At the DFT-r2SCAN level, Bi5 Ni5 Sb3 Th6 (#1) shows a volume of 24.1 Å³/atom.
According to optB86b-vdW, Pb2CdBr6 (P-3) has a volume of 32.0 Å³/atom.
At the DFT-HSE06 level, O5 Rb4 Ru1 (#5) shows a volume of 20.9 Å³/atom.
At the DFT-r2SCAN level, Al8 Ba3 (#71) shows a volume of 27.7 Å³/atom.
According to DFT-HSE06, Cr1 O6 Sr2 V1 (#225) has a volume of 11.2 Å³/atom.
According to r²SCAN+U+rVV10, Br1 Fe1 I5 Th1 (#1) has a volume of 39.3 Å³/atom.
At the DFT-r2SCAN level, Li1 Lu1 O2 (#141) shows a volume of 11.9 Å³/atom.
According to r²SCAN+rVV10, Cl6 K1 Nb1 (#82) has a volume of 28.6 Å³/atom.
At the DFT-r2SCAN level, F6 Fe1 Rb1 Sc1 (#119) shows a volume of 15.4 Å³/atom.
At the DFT-r2SCAN level, F6 Pb2 Sn1 (#8) shows a volume of 17.2 Å³/atom.
At the r²SCAN+rVV10 level, Be1 Cl4 Hg3 Te2 (#156) shows a volume of 30.1 Å³/atom.
At the r²SCAN+rVV10 level, Cu2 Na1 O4 Rb1 (#59) shows a volume of 15.4 Å³/atom.